Ba$_3$Sr$_5$Sn$_{16}$ [#6] / HISS (remark: doubtful: the gap is so narrow that the bands may be crossed or inverted) / calculated direct gap E$_g$,dir: 0.406 eV